First-principles data

Ir(111) surface with a 1/4 ML (2×2) oxygen overlayer in fcc hollow sites, surface Ir atom (bonded to 9 Ir, and to C of the adsorbate; 1.1 Å below the adsorbate-free surface's top heavy atom) beside the adsorbed product of the step Ru(EtCp)2 → C14H17Ru* + H* (Ru(EtCp)2 dissociates at a C-H bond of an ethyl's CH3), adsorption density 0.98 nm⁻²
functional: r²SCAN ΔSCF on r²SCAN+rVV10 geometries
remark: its lab check passed, but had no case like this; the product may have lower forms
binding energy of the Ir 4f7/2 photoemission line (zero at the Fermi level, calibrated using one measured line): 60.34 eV
Ir 4f7/2 BE shift from the substrate signal: -0.46 eV
Ir 4f7/2 core-level shift excluding final-state screening, relative to the same line of the substrate: -0.57 eV
final-state contribution to the Ir 4f7/2 core-level shift relative to the substrate peak: 0.11 eV